* orthorhombic AuAlF₄ (Cmmm), in the unit cell of AgAlF₄: PBEsol average nearest-neighbor distance 1.892 Å, average distance from the Au site to its 8 nearest neighbors 2.563 Å
* ZnHfO3 (R3c), +2% biaxial strain in the (11-20) plane, other dimensions held: PBE (remark: doubtful: a control may not isolate what it is meant to, or may not be quite as described) average nearest-neighbor distance 1.986 Å, shortest Hf–X distance (X in the first shell) 2.105 Å, maximum first-shell Hf–neighbour separation r_max 2.121 Å
* β-TaNO (P2₁/c), +3% axial strain along [100] at fixed cross-section: PBE average nearest-neighbor distance 2.048 Å, shortest O–X distance (X in the first shell) 2.032 Å, maximum first-shell O–neighbour separation r_max 2.171 Å
* rhombohedral ScGaSe₂Te (R3m), in the unit cell of AsGaSe₂Te: PBE+D3(BJ) average nearest-neighbor distance 2.663 Å, average distance from the Sc site to its 6 nearest neighbors 2.711 Å
* wurtzite AlAs, under +4.5% shear between [0001] and [112̄0]: PBEsol average nearest-neighbor distance 2.448 Å, shortest Al–X distance (X in the first shell) 2.448 Å, maximum first-shell Al–neighbour separation r_max 2.467 Å
* orthorhombic Ti₂Pd₃ (Cmcm), under +2.4% shear between [010] and [001]: PBEsol average nearest-neighbor distance 2.612 Å, shortest Ti–X distance (X in the first shell) 2.591 Å, maximum first-shell Ti–neighbour separation r_max 3.144 Å
* tetragonal LuYAl₂O₆ (P4/mmm), in the unit cell of LaYAl₂O₆: PBEsol average nearest-neighbor distance 2.012 Å, average distance from the Lu site to its 12 nearest neighbors 2.623 Å
* trigonal ZnSnN₂ (P3m1), in the unit cell of MnSnN₂: rev-vdW-DF2 average nearest-neighbor distance 1.981 Å, average distance from the Zn site to its 4 nearest neighbors 2.225 Å